DFT results

formula & space group & system & functional & remark & result \\
\hline
hexagonal La2O3 & P-3m1 & Cu on La's site, charge +1, spin 1/2, about C1 symmetry, nucleus: La with 7 O at 2.34 to 2.82 Å, 2.73 Å from the atom with the most spin & HSE06 & a lower, rearranged state exists; the isotropic part lacks core polarization & lanthanum-139 principal hyperfine constant closest to zero -10.0 MHz; principal ¹³⁹La hyperfine coupling of second-largest magnitude -11.1 MHz; largest-magnitude principal value of the HFC tensor A(¹³⁹La) -14.2 MHz \\
amorphous indium gallium zinc oxide with an atomic ratio of In:Ga:Zn = 1:1:2 & - & Zn atom (bonded to 4 O; 3.30 Å from the defect) at interstitial H (charge -1; as a hydroxyl; nearest metals Zn at 2.4 Å, Zn at 2.5 Å, Zn at 2.6 Å, Zn at 2.7 Å and In at 2.8 Å) & r2SCAN & such values missed their lab check; a learned potential made the glass; it may ionize in a larger cell; metals trap two of the electrons, and in HSE06 such forms are almost never as stable as charge +1 & ⁶⁷Zn NMR quadrupolar coupling parameter C_Q -19.5 MHz; EFG asymmetry parameter η 0.23 \\
the reaction CH3CH2I* → CH2CH2I* + H* on Ru(0001) precovered with 2.9 CH2CHCH2 per nm² & - & 1.02 nm² cell & harmonic transition-state theory on rev-vdW-DF2 & this method missed its lab check on clean surfaces' barriers; an adsorbed state may be short-lived & log10 of the reverse rate constant in s⁻¹ at 300 °C, per site at unit coverages 8.2 \\
cubic NbC & No. 225 & in tension along [110], other stresses relaxed & r2SCAN & past the first instability in r2SCAN & ε$_{trans}$ along [001] at ε$_{axial}$ = +40% -5.7 %; ε$_{trans}$ along [001] at ε$_{axial}$ = +42.5% -5.9 %; ε$_{trans}$ along [001] at ε$_{axial}$ = +45% -6.0 % \\
F-terminated β-Ga$_{2}$O$_{3}$(010) (11.6 F/nm²) & - & reaction Ga(acnac)2* + F* + Hacnac(g) → Ga(acnac)3* + HF(g) (acnac = 4-iminopent-2-en-2-olate) at a top Ga atom (originally bonded to 3 F and 2 O), 1.37 nm² cell & HSE06-D3(BJ)//r²SCAN+rVV10 & not checked against measurements; a state may be metastable; the surface is metastable, as it has a lower form & reaction energy of the ligand uptake step -0.47 eV \\
reaction Ru(Me-amd)2(CO)2* → Ru(Me-amd)(CO)2* + Me-amd* on Al-terminated RuAl(100) precovered with 13.6 H per nm² & - & 1.61 nm² cell, Me-amd: N,N'-dimethylacetamidinate & rev-vdW-DF2 & this method missed its lab check on clean surfaces' barriers; the barrier may be far too high, as the path may not begin at the reactant's lowest pose; the clean surface was searched harder than the layer; DFT didn't follow the whole path; the clean surface's value is doubtful; it binds differently on the clean surface & change in apparent activation energy relative to the clean surface, both measured from the gas phase -1.17 eV \\
F/NH-terminated a-Si$_{3}$N$_{4}$ (4.3 F/nm², 4.3 NH/nm²) & - & etch step (*N)3SiF + FNO(g) → (*N)2SiF2 + *N(NO) (FNO breaking the Si-N back bond), at the Si that starts bonded to F at 1.58, N at 1.73, N at 1.77 and N at 1.80 Å, whose 1.77 Å bond breaks, 1.16 nm² cell & HSE06-D3(BJ)//r²SCAN+rVV10 & r2SCAN+rVV10 missed its lab check on barriers; a lower path may exist; its edge-sharing tetrahedra may be unusually reactive; one patch of a glass that a learned potential made; one site of one small amorphous model; the saddle may be that of another motion; the surface is metastable, as it has a lower form & E$_{a}$ (from the adsorbed state) 0.81 eV; E$_{TS}$ (relative to separated reactants) 0.46 eV; ΔE‡_rev 1.71 eV \\
amorphous Ga-Zn oxide (Ga:Zn = 1:5) & - & Zn atom (neighbours O at 1.91, 1.95 and 1.99 Å; H at 1.78 Å; nearest metal Zn at 2.88 Å; 1.78 Å from the defect) at an O vacancy holding one H (charge +1; as H on metal; the missing O was bonded to 4 Zn; nearest metals Zn at 1.6 Å, Zn at 2.0 Å, Zn at 2.1 Å, Zn at 2.9 Å and Zn at 3.5 Å) & r²SCAN ΔSCF & not checked against measurements; a learned potential made the glass; without the cell's charged background, about 0.2 eV higher per unit of positive charge & core-electron binding energy shift ΔCEBE of Zn 2p from the Zn mean in the defect-free film 0.22 eV \\
unsupported 5-cation-layer Hf$_{0.5}$Zr$_{0.5}$O$_{2}$ (111) slab cleaved from the monoclinic P21/c phase & - & Hf and Zr in alternate planes, with 3 HCl taken up on each face per 49 Å² cell & r²SCAN+rVV10 & not checked against measurements; sensitive to the arrangement of H & absolute difference in E$_{vac}$ between the top and bottom surfaces 0.01 eV; IE shift vs. bare film (from bulk E$_{v}$, avg. of both faces) 1.77 eV \\
monoclinic HfO$_{2}$ & - & pair made of tin replacing hafnium and barium replacing hafnium ($\mathrm{Sn_{Hf}}$–$\mathrm{Ba_{Hf}}$), charge -2, atom: Ba with 7 O at 2.39 to 2.65 Å, part of the defect & PBEsol ΔSCF on r²SCAN geometries & such values missed their lab check, which had only other elements & Ba 3d XPS chemical shift vs. Ba on the Hf site (q = -2) 0.13 eV \\
alpha-quartz GeO$_{2}$ & - & pair made of interstitial hydrogen and hafnium replacing germanium ($\mathrm{H_{i}}$–$\mathrm{Hf_{Ge}}$), charge +1, C1 symmetry, atom: the defect's H, with 1 O as neighbours & r2SCAN & - & ω$_{E}$ (stiffest axis, all other atoms clamped) 2762 1/cm; Einstein-oscillator wavenumber ν̃_E for one atom vibrating along its second-stiffest axis in an otherwise rigid lattice 1216 1/cm; single-atom vibrational frequency in the softest direction with all other atoms frozen 868 1/cm \\
B4 ZnO & - & pair made of a vacancy on the oxygen sublattice and sulfur replacing oxygen ($\mathrm{V_{O}}$–$\mathrm{S_{O}}$), net spin 0 μB at charge +2 and 1 μB at charge +1, in a metastable form at charge +1 & HSE06 & one charge is never the lowest (negative U) & (2+/+) defect level above the top of the valence band 1.94 eV; (2+/+) defect level below the bottom of the conduction band 0.61 eV \\